DFT results

Formula  Symmetry  System  Theory  Remark  Result
an extra Li atom in amorphous TiSi2O6  -  Fermi level at mid-gap  DFT (r2SCAN)  not checked against measurements; a learned potential made the glass  most stable charge state 1 e
an extra Be atom in organosilicate glass (SiCOH) with CH2 as a quarter of its bridges  -  Fermi level at mid-gap  PBEsol on r2SCAN geometries  not checked against measurements; the glass is a bond-switching model; no lower charge was tried  most stable charge state 0.00 e
InP  F-43m  silicon replacing indium at the phosphorus core of the Lomer edge dislocation, Burgers vector 1/2⟨110⟩, line along ⟨110⟩, glide plane (001), core structure: 5/7 ring, one defect per 16.7 Å of line  HSE06 on r2SCAN geometries  not checked against measurements; the crystal between the cell's cores is strongly sheared  lowest-formation-energy charge state in the dislocation core, EF at midgap 1 e; lowest-formation-energy charge state in the bulk crystal, EF at midgap 1 e
La atom dissolved interstitially in amorphous WO3  -  EF = Eg/2 above the VBM  HSE06 on r2SCAN geometries  not checked against measurements; a learned potential made the glass  most stable charge state 3 e
an extra Zn atom in amorphous Si2N2O  -  Fermi level at mid-gap  DFT (r2SCAN)  not checked against measurements; a learned potential made the glass; no lower charge was tried; the guest binds to a flaw of the glass in some cells  most stable charge state 0.00 e
ZnSe  F-43m  Cu on Zn's site at the Zn core of the 30° Shockley partial, Burgers vector 1/6⟨112⟩, line along ⟨110⟩, glide plane (111), core structure: glide set, unreconstructed, one defect per 16.0 Å of line  HSE06 on r2SCAN geometries  not checked against measurements  lowest-formation-energy charge state in the dislocation core, EF at midgap -1 e; lowest-formation-energy charge state in the bulk crystal, EF at midgap -1 e; ε(0/-1) − E_VBM in the bulk 0.64 eV
Ca atom dissolved interstitially in amorphous Ga2O3  -  EF = Eg/2 above the VBM  r2SCAN+rVV10 on r2SCAN geometries  not checked against measurements; a learned potential made the glass  most stable charge state 2 e
Pt atom dissolved interstitially in amorphous Si3N4  -  EF = Eg/2 above the VBM  DFT (r2SCAN)  not checked against measurements; a learned potential made the glass; the guest binds to a flaw of the glass in some cells  most stable charge state 0.00 e
single Co atom inserted into an amorphous SiCN:H network with 21 at.% H  -  EF = Eg/2 above the VBM  PBEsol on r2SCAN geometries  not checked against measurements; the glass is a bond-switching model; the guest binds to a flaw of the glass in some cells  most stable charge state 0.00 e
Y atom inserted into amorphous SiBCN containing 8% H  -  EF = Eg/2 above the VBM  HSE06 on r2SCAN geometries  not checked against measurements; the glass is a bond-switching model; the cell was lower at charge 0, which isn't counted; the guest binds to a flaw of the glass in some cells  most stable charge state 1 e
ZnTe  F-43m  hydrogen interstitial at the Zn-core 30-degree Shockley partial, Burgers vector 1/6⟨112⟩, line along ⟨110⟩, glide plane (111), core structure: glide set, unreconstructed, one defect per 17.3 Å of line  HSE06 on r2SCAN geometries  not checked against measurements  lowest-formation-energy charge state in the dislocation core, EF at midgap -1 e; lowest-formation-energy charge state in the bulk crystal, EF at midgap 1 e; ε(+1/-1) − E_VBM in the bulk 1.14 eV
La atom dissolved interstitially in amorphous Zn2SiO4  -  EF = Eg/2 above the VBM  PBEsol on r2SCAN geometries  not checked against measurements; a learned potential made the glass  most stable charge state 3 e
interstitial metal impurity, Rh, in hydrogenated amorphous Si with 10 at.% H  -  EF = Eg/2 above the VBM  DD-PBE0 on r2SCAN geometries  not checked against measurements; a learned potential made the glass; no lower charge was tried  most stable charge state -1 e